DFT results

crystal; symmetry; case; functional; remark; result
amorphous indium zinc oxide with an atomic In:Zn ratio of 2:1; -; "O atom (bonded to 3 In and 1 Zn; 3.73 Å from the defect) at an O vacancy holding one H (charge +1; as H on metal; the missing O was bonded to 2 In and 2 Zn; nearest metals Zn at 1.8 Å, Zn at 2.0 Å, In at 2.1 Å, In at 3.0 Å and In at 3.7 Å)"; r2SCAN; "such values missed their lab check; a learned potential made the glass; includes a lasting rearrangement of the glass; the sign means little, as η is near 1"; "¹⁷O QCC (C_Q) -2.65 MHz; quadrupolar asymmetry parameter ηQ 1"
gaseous Cu(MeCp)2; -; name: bis(methylcyclopentadienyl)copper; ωB97M-V//ωB97X-D3(BJ); spin-contaminated; "C 2p character of the orbital vacated on vertical ionization 77 %; Cu 3d character of the orbital vacated on vertical ionization 20 %; √⟨r²⟩ of the orbital emptied upon vertical ionization 2.2 Å"
(001) face of silicon (2×1 structure, rest of the surface covered with H); -; band of the antisymmetric Ge-H stretch of GeH3 bonded to Ge (2 modes per cell) at the reacting site after the step Ge2H6(g) → Ge2H5* + H* (at the two atoms of one dimer (bare Si and bare Ge)), cell area 2.4 nm²; PBEsol; "not checked against measurements; the product may have lower forms"; IR intensity per cell with the field normal to the surface 67 km/mol
reaction SiH3CH3* → CH3* + SiH3* on Co/Si-terminated CoSi(100) precovered with 1.9 (EtCp) per nm²; -; surface cell area 1.56 nm²; rev-vdW-DF2; -; "C-Si bond length in the transition state (breaking bond) 2.93 Å; magnitude of the imaginary frequency at the transition state in the rigid-slab approximation 238 cm^-1; net Bader charge of the adsorbate at the transition state -0.34 e; ZPE(TS) − ZPE(reactant state) -0.04 eV"
second intermediate in the aqueous cleavage of the Si-Si bond of SiF3-SiH2PH2 (a cluster model of phosphorus-doped silicon) by OH⁻; -; "3 further explicit waters, etchant at 1 mol/L, associative path; at this point: with the bond broken and a new group on the center"; B3LYP-D4/C-PCM; -; "Si(central)–Si(leaving) bond length 5.248 Å; Si–O distance to the incoming group 1.574 Å; entering group–reaction centre–leaving group bond angle 90 deg"
hydroxylated wurtzite ZnO(10-10), with 3.0 terminal OH, 3.0 bridging OH and 3.0 H2O per nm²; -; "surface O atom (bonded to H and Zn, and to Zr of the adsorbate; donating an H bond to O; level with the adsorbate-free surface's top heavy atom; one of 2 alike) beside the adsorbed product of the step O-H* + ZrCl4 → O-ZrCl3* + HCl, coverage 0.75 per nm²"; PBEsol ΔSCF on r2SCAN+rVV10 geometries; "its lab check passed, but had no case like this; the product may have lower forms"; "O 1s core ionization energy (relative to the vacuum level of the surface with no adsorbate, calibrated using one experimental peak) 535.89 eV; ΔEB(O 1s) relative to the substrate line 0.84 eV"
surface-hydroxylated m-HfO2(001) (7.6 OH_br/nm²); -; "C atom (in C4H13HfN2O; bonded to 3 H and N; one of 4 alike) of the adsorbed product of the step O-Hf(NMe2)3* + H2O → O-Hf(NMe2)2(OH)* + HNMe2 (earlier: Hf(NMe2)4 binds at O-H and loses NMe2 as HNMe2), coverage 0.95 × 10¹⁴ cm⁻²"; r2SCAN+rVV10; the product may have lower forms; "bond distance R(C–H) 1.10 Å; bond distance R(C–N) 1.45 Å; Δz above the uppermost heavy atom of the adsorbate-free surface 3.8 Å"
amorphous InGaZnO4 surface carrying 6.9 × 10¹⁴ OH/cm²; -; "band of the Si-N stretch of NH bonded to C and Si (mixed with the rock of SiH2 bonded to N and O; one mode per cell) at the reacting site before the step O-SiH2(NHtBu)* + H2O → O-SiH2(OH)* + tBuNH2 (earlier: SiH2(NHtBu)2 binds at O-H and loses NHtBu as tBuNH2), cell area 1.2 nm²"; rev-vdW-DF2; "such values missed their lab check in r2SCAN+rVV10; one small patch, and a learned potential made the glass"; harmonic vibrational wavenumber ν̃ 598 cm^-1
amorphous gallium zinc oxide with an atomic Ga:Zn ratio of 2:1; -; "O atom (bonded to 1 Ga and 2 Zn; 2.82 Å from the defect) (the higher in coupling of 2 such) at an O vacancy holding two H (charge 0; as two H on metals; the missing O was bonded to 2 Ga and 1 Zn; nearest metals Ga at 2.0 Å, Zn at 2.0 Å, Ga at 2.3 Å, Ga at 3.2 Å and Ga at 3.2 Å)"; HSE06 on r2SCAN geometries; "such values missed their lab check; a learned potential made the glass"; ¹⁷O QCC (C_Q) 5.53 MHz
reaction Zr(C2H5)CpCl2* → Zr(C2H4)CpCl2* + H* on Al-terminated D023-ZrAl3(110); -; -; harmonic transition-state theory on rev-vdW-DF2; "this method missed its lab check on barriers; the barrier may be too low, as DFT didn't follow the whole path; the barrier may be far too high, as the path may not begin at the reactant's lowest pose"; log10 of the reverse rate coefficient in s⁻¹ per surface site at 300 °C, for unit coverages of the reacting species 4.6
previously adsorbate-free (110) face of GaAs loaded with 8.9 HBr per square nanometer; -; 1.35 nm² surface cell; r2SCAN+rVV10; a rebuilt layer, which a real surface needn't reach; "mean net atomic charge (Bader) of added Br with 1 Ga neighbors -0.53 e; mean Br-Ga bond length for added bromine bonded to 1 Ga 2.324 Å"
β-Si3N4(0001) surface terminated with 6.0 NH2 and 6.0 NH per nm²; -; band of the rock of NH2 bonded to Si (4 modes per cell) at the reacting site before the step N-H* + SiMe3(NMe2) → N-SiMe2(NMe2)* + CH4, cell area 1.5 nm²; PBEsol; not checked against measurements; IR intensity per cell with the field normal to the surface 5.5 km/mol
V(C2O4)(H2O)4⁺ (aq); -; "octahedral, triplet, ligand bound by 2 carboxyl O; ligand, in any protonation state: oxalate"; B3LYP-D4/C-PCM with no outer waters; -; "O–H bond length of the H with the most positive partial charge 0.972 Å; ZPVE 331.9 kJ mol⁻¹; coordination number of V 6"
vacuum-separated HfO2 (001) slab containing 6 cation planes and constructed from the antipolar orthorhombic structure (space group Pbca); -; hkl with respect to a = 10.0 Å, b = 5.2 Å, c = 5.0 Å, bare surfaces, 1 Al on Hf sites and 1 interstitial H per 52 Å² supercell, dopants in the first cation layer; r2SCAN+rVV10; not checked against measurements; "mean Δ bond vector, doped vs undoped, in cation layer 1 from the dopant-side face 0.21 Å; mean Δ bond vector, doped vs undoped, in cation layer 2 from the dopant-side face 0.11 Å; mean Δ bond vector, doped vs undoped, in cation layer 3 from the dopant-side face 0.04 Å; mean Δ bond vector, doped vs undoped, in cation layer 4 from the dopant-side face 0.02 Å; mean Δ bond vector, doped vs undoped, in cation layer 5 from the dopant-side face 0.01 Å; mean Δ bond vector, doped vs undoped, in cation layer 6 from the dopant-side face 0.00 Å"
one Ca atom on suspended single-layer 1H-WS2 with one O substituting for S on the upper side; -; activated state for permeation through the membrane; r2SCAN+rVV10; -; "atom height above the monolayer mid-plane -0.23 Å; Bader charge on the Ca atom 1.22 e; Hirshfeld spin moment of Ca 0.00 μB; total magnetic moment 0.0 μB; minimum Ca–O distance 2.06 Å; minimum Ca–W distance 2.34 Å"
amorphous Ga-Zn oxide (Ga:Zn = 1:2); -; "O atom (bonded to 1 Ga and 3 Zn; 2.74 Å from the defect) at an O vacancy holding one H (charge -1; as H on metal; the missing O was bonded to 1 Ga and 3 Zn; nearest metals Ga at 1.8 Å, Zn at 2.1 Å, Zn at 2.2 Å, Zn at 2.8 Å and Zn at 3.2 Å)"; r2SCAN; "such values missed their lab check; a learned potential made the glass; metals trap two of the electrons, and in HSE06 such forms are almost never as stable as charge +1"; "¹⁷O QCC (C_Q) 2.82 MHz; quadrupolar asymmetry parameter ηQ 0.83"
amorphous indium gallium zinc oxide with an atomic ratio of In:Ga:Zn = 3:1:2; -; "O atom (bonded to 1 In and 2 Ga; 3.21 Å from the defect) at interstitial H (charge +1; as a hydroxyl; nearest metals Zn at 2.3 Å, Zn at 2.5 Å, Zn at 2.8 Å, Ga at 3.1 Å and Zn at 3.1 Å)"; HSE06 on r2SCAN geometries; "such values missed their lab check; a learned potential made the glass"; ¹⁷O QCC (C_Q) 5.96 MHz
HZO (HfZrO4); Pc, #7; Ti–H defect pair (Ti(Hf)–H(i)), polar orthorhombic phase, Hf and Zr in alternate (001) planes, charge 0, spin 1/2, about C1 symmetry, nucleus: Zr with 7 O at 2.04 to 2.26 Å, 3.33 Å from the atom with the most spin; DD-PBE0 on HSE06 geometries; not checked against measurements; ⁹¹Zr quadrupole coupling constant CQ 16.3 MHz
initially bare Ge(100), with buckled dimers (p(2×2)), then modified (added HBr: 0.8 per nm²); -; recoil ejection of Br from the surface, kick along the outward normal to the Br atom, which has 1 Br-Ge bond to the surface and is outermost, 1.28 nm² cell at 0 K, one trajectory after a recoil of 3.839 eV; r2SCAN molecular dynamics; -; "max. Br restoring force 1.87 eV/Å; displacement of Br along the outward surface normal at the maximum restoring force 0.66 Å; off-normal flight angle at the point of Br escape 18 deg; lateral KE of the ejected Br as it comes clear 0.06 eV; kinetic energy of the substrate when Br clears the surface 0.14 eV; greatest atomic displacement in the substrate at the instant the recoiling Br escapes 0.47 Å"
the reaction N2H4* → NH2NH* + H* on Rh(211) precovered with 1.7 (EtCp) per nm²; -; 1.78 nm² cell; rev-vdW-DF2; "this method missed its lab check on clean surfaces' barriers; the clean surface's cell may differ in width"; ΔEa,app (covered − clean), with gas-phase reference states 0.26 eV
clean Ge(001)-2×1, strained by −3.0% in its plane; -; neutral Bi atom on Ge's site, 1.20 nm² cell; r2SCAN+rVV10; includes a rearrangement of the surface; "average bismuth–host bond length in the first atomic layer of the surface 2.78 Å; mean Bi–host bond length in the third atomic layer (under a dimer row) 2.89 Å"
decomposition of surface-bound CHC(O)CHC(CH)O to surface-bound CHC(O)CC(CH)O and hydrogen adatom on Ir(100); -; -; rev-vdW-DF2; "this method missed its lab check; the barrier may be far too high, as the top wasn't joined to the reactant; no saddle, as the path falls straight to the products"; top of the proposed energy profile, referenced to the adsorbed reactant 0.57 eV
rhombohedral lanthanum aluminate; -; substitutional Ca on the La site (Ca(La)), charge -1, atom: Al with 6 O at 1.89 to 1.92 Å, 3.3 Å from the defect; r2SCAN; -; "Al Bader charge q (ground state) 2.52 e; change in Al Bader charge relative to the perfect crystal 0.00 e"
Ga_Hf point defect close to the interface of amorphous HfO2 on amorphous In3GaZn2O8; -; site in the amorphous HfO2 film, 2.0 Å off interface 2, CN = 7 (O); HSE06; "one site in one model; a metastable level; involves a charge at which the stack's own anions bond to each other; this method missed its lab check"; "thermodynamic transition level ε(+1/0) relative to the valence band maximum of amorphous In3GaZn2O8 1.86 eV; depth of the (+1/0) defect level below the conduction band edge of amorphous In3GaZn2O8 0.40 eV; thermodynamic transition level ε(+1/0) relative to the valence band maximum of amorphous HfO2 1.80 eV; depth of the (+1/0) defect level below the conduction band edge of amorphous HfO2 3.75 eV"